{"formula": "Y3Ni4Al2", "sg": "C2/m, no. 12", "case": "(0 0 1) face, terminated by Y over Ni", "xc": "DFT (r2SCAN)", "work function [eV]": 2.9}
{"formula": "LaIrSi", "sg": "P2_13, no. 198", "case": "(1 1 1) face, terminated by La over Si", "xc": "DFT (r2SCAN)", "work function [eV]": 3.8}
{"formula": "Ca5Pt3", "sg": "I4/mcm, no. 140", "case": "(1 1 0) face, terminated by a half layer of Ca over Ca2Pt2", "xc": "DFT (r2SCAN)", "work function [eV]": 2.7}
{"formula": "Rh2CuGe", "sg": "Fm-3m, no. 225", "case": "(1 1 0) face, terminated by Rh2CuGe over Rh2CuGe", "xc": "DFT (r2SCAN)", "work function [eV]": 4.8}
{"formula": "PuPt", "sg": "Cmcm", "case": "(001) surface, ending in PuPt over PuPt", "xc": "DFT (r2SCAN)", "work function [eV]": 3.3}
{"formula": "CoV2S4", "sg": "C2/m", "case": "(100) surface, ending in Co over S", "xc": "DFT (r2SCAN)", "work function [eV]": 3.6}
{"formula": "Ca3RuO6", "sg": "R-3", "case": "(10-11) surface, ending in O over Ca", "xc": "DFT (r2SCAN)", "work function [eV]": 4.8}
{"formula": "Ba2PdAs2", "sg": "C2/m, no. 12", "case": "(0 0 1) face, terminated by Ba over As and Pd", "xc": "r²SCAN+rVV10", "work function [eV]": 2.7}
{"formula": "EuAl2Ge", "sg": "Pnma", "case": "(100) surface, ending in Ge over EuAl", "xc": "DFT (r2SCAN)", "work function [eV]": 4.1}
{"formula": "Ni3Pt", "sg": "I4/mmm, no. 139", "case": "(1 1 2) face, terminated by Ni3Pt over Ni3Pt", "xc": "DFT (r2SCAN)", "work function [eV]": 4.9}
{"formula": "Nb2Co21B6", "sg": "Fm-3m", "case": "(110) surface, ending in Nb2Co7B2 over Co", "xc": "DFT (r2SCAN)", "work function [eV]": 4.6}
{"formula": "zincblende CoN", "case": "(1 1 1) face, terminated by Co over N", "xc": "DFT (r2SCAN)", "work function [eV]": 4.5}
{"formula": "cubic Laves phase SrPd2", "sg": "Fd-3m", "case": "(100) surface, ending in half a plane of Sr over 2 Pd", "xc": "DFT (r2SCAN)", "work function [eV]": 3.0}
{"formula": "C36 HfZn2", "sg": "P6_3/mmc, no. 194", "case": "(10-10) face, terminated by Hf2Zn3 over 4 Zn", "xc": "DFT (r2SCAN)", "work function [eV]": 4.1}
{"formula": "Ta6CN2", "sg": "P-31m", "case": "(0001) surface, ending in 3 Ta over C", "xc": "DFT (r2SCAN)", "work function [eV]": 4.8}
{"formula": "CuCo4GaS8", "sg": "F-43m", "case": "(110) surface, ending in half a plane of S over 2 Co", "xc": "DFT (r2SCAN)", "work function [eV]": 5.3}